Calculated properties

crystal & space group & system & lab value & theory & calculated electronic band gap [eV] \\
\hline
WMoSe4 & - & sheet, -1.6% biaxial strain in its plane & - & r2SCAN & 1.61 \\
BiAgAu$_{2}$ & No. 187 & at the lattice parameters of Au$_{2}$AgSn & - & r2SCAN & 0.00 \\
CoAl$_{3}$ & No. 221 & - & - & PBE & 0.00 \\
NbTiN$_{2}$ & No. 123 & -1.6% uniaxial strain parallel to [001] & - & PBEsol & 0.00 \\
Bi₂AlSbTe₆ & - & two-dimensional (2D) nanosheet & - & HSE03 & 0.95 \\
ZnBi2Te4 & - & sheet, +3.6% biaxial strain in its plane & - & revPBE & 0.54 \\
CoNiSi4 & R-3m & +3% biaxial strain in the (10-10) plane & - & MS2 & 0.00 \\
Ag$_{2}$S & No. 224 & - & Ag2S (α, monoclinic): band gap = 1.0 eV (298 K, approximate value) & r2SCAN & 1.92 \\
NiAl & No. 166 & - & NiAl (CsCl structure, Pm-3m): band gap = 0 eV (metallic, no gap) & LDA & 0.00 \\
Cu$_{2}$NiIr & No. 99 & - & - & RPBE & 0.00 \\
Pt$_{2}$Cu$_{3}$La & No. 191 & -0.8% uniaxial strain parallel to [1$\bar{1}$00] & - & vdW-DF2 & 0.00 \\
Bi$_{2}$Zn$_{4}$Na & No. 166 & at the lattice parameters of NaAg$_{4}$Bi$_{2}$ & - & PBE & 0.00 \\
ordered Nb$_{0.5}$Ta$_{0.5}$Al$_{3}$ & No. 12 & -2% biaxial strain parallel to (001) & - & PBE & 0.00 \\
Co$_{3}$Fe$_{2}$Mn & No. 65 & - & - & PBEsol & 0.00 \\
Hf$_{8}$C$_{3}$N$_{3}$ & No. 12 & +2% biaxial strain parallel to (001) & - & optB88-vdW & 0.00 \\
PtFe$_{2}$Mn & No. 156 & - & - & WC & 0.00 \\